When Zr2IrP (P-1, No. 2) is calculated with r²SCAN, the N(E) within ~0.4 eV of EF is 0.633 states/eV per atom.
We ran r²SCAN on Y2ZrPd9 (P4/mmm) and found that its N(E) within ~0.4 eV of EF is 0.330 states/eV per atom.
We ran PBEsol on Au4Ga3Sn3 (P3m1, No. 156) and found that its N(E) within ~0.4 eV of EF is 0.342 states/eV per atom.
When the neutral Cu vacancy in PtCu (I41/amd, No. 141) (32 atoms/cell) is calculated with HISS, the N(E) within ~0.4 eV of EF is 0.451 states/eV per atom.
When a neutral Cu antisite on the Al site (12-fold site) in IrCu2Al4 (Cmmm, No. 65) (28 atoms/cell) is calculated with r²SCAN, the N(E) within ~0.4 eV of EF is 0.236 states/eV per atom.
When AgInSe2 (silver indium selenide) (R-3m, No. 166) is calculated with PBEsol, the N(E) within ~0.4 eV of EF is 0.356 states/eV per atom.
When neutral interstitial Ca in ordered Ba0.25Ca0.75Al2 (Cm, No. 8) (36 atoms/cell) is calculated with optPBE-vdW, the N(E) within ~0.4 eV of EF is 0.504 states/eV per atom.
We ran HSE06 on a vanadium atom occupying a Ti lattice site in TiRh4Zn2Al (P4/mmm, No. 123) (sublattice concentration 1/4) and found that its N(E) within ~0.4 eV of EF is 0.180 states/eV per atom.
We ran optB86b-vdW on the neutral Ba vacancy (site 1 of 2) in Ba3ScHf2O9 (P-3m1, No. 164) (30 atoms/cell) and found that its N(E) within ~0.4 eV of EF is 0.794 states/eV per atom.
When a Ga atom occupying a Si lattice site (next to 3 C) in Ge2SiC (Pm, No. 6) (sublattice concentration 1/6) is calculated with HSE06, the N(E) within ~0.4 eV of EF is 0.058 states/eV per atom.
We ran r²SCAN+SOC on SrCa2Ir (Cmcm) and found that its N(E) within ~0.4 eV of EF is 0.523 states/eV per atom.
When Mn substituting for W in WAl3 (Pmm2) (1 in 8) is calculated with r²SCAN+rVV10, the N(E) within ~0.4 eV of EF is 0.316 states/eV per atom, the spin polarization P close to the Fermi level is -11.49 %, the net μ_spin per cell is 2.758 Bohr magnetons and the highest spin magnetic moment among all atomic sites is 3.181 Bohr magnetons.
When Mg6AuBi2 (P-62m, No. 189) is calculated with r²SCAN+SOC, the N(E) within ~0.4 eV of EF is 0.212 states/eV per atom.
We ran LDA on D88 Zr5Si3 and found that its N(E) within ~0.4 eV of EF is 0.551 states/eV per atom.
We ran PBEsol on Ti4Nb3 (P21/m) and found that its N(E) within ~0.4 eV of EF is 1.591 states/eV per atom.
We ran rVV10 on ZrI2Cl (Ama2, No. 40) and found that its N(E) within ~0.4 eV of EF is 0.590 states/eV per atom.
When ZrRh6Al (P4/mmm, No. 123) is calculated with r²SCAN, the N(E) within ~0.4 eV of EF is 0.803 states/eV per atom.
We ran HSE06 on a Mg atom occupying a Cu lattice site in L12 AuCu3 (16.7% Mg doping) and found that its N(E) within ~0.4 eV of EF is 0.254 states/eV per atom.
When a Zr atom occupying an Y lattice site in YAu4Zn3 (R-3m, No. 166) (sublattice concentration 1/4) is calculated with HSE06, the N(E) within ~0.4 eV of EF is 0.324 states/eV per atom.
We ran HSE06 on a Co atom occupying a Rh lattice site in Mg4IrRhSn2 (P-6m2, No. 187) (sublattice concentration 1/4) and found that its N(E) within ~0.4 eV of EF is 0.340 states/eV per atom.
We ran WC on TaW3MoN5 (P3m1, No. 156) and found that its N(E) within ~0.4 eV of EF is 0.457 states/eV per atom.
We ran r²SCAN+SOC on Sc5As4Se (I4/m) and found that its N(E) within ~0.4 eV of EF is 0.229 states/eV per atom.
When TiNb5C3 (R3, No. 146) is calculated with r²SCAN+D3(BJ)+SOC, the N(E) within ~0.4 eV of EF is 0.546 states/eV per atom.
When a neutral Au antisite on the Al site (8-fold site) in La3Au8Al3 (P-1, No. 2) (28 atoms/cell) is calculated with HISS, the N(E) within ~0.4 eV of EF is 0.400 states/eV per atom.